Calculated properties

Calculations on the (10-10) surface of CsPd3Hg5 (P6/mmm) with DFT-r2SCAN yield a surface energy γ of 0.5 J/m2.
With DFT-r2SCAN, we obtain for barium hydride iodide (P4/nmm) a computed E_gap of 3.2 eV.
Calculations on DyNi2BeSi (P4/nmm) with DFT-r2SCAN yield a V/N of 14 Å^3/atom.
Calculations on a diamond-cubic carbon layer with a thickness of 6 µm and a doping concentration of 5×10¹⁶ cm⁻³ with VASP (PBE) yield a breakdown voltage of 425 V, an electron drift velocity at breakdown of 1.60 10⁷ cm/s and a hole impact-ionization threshold Eth of 6.28 eV.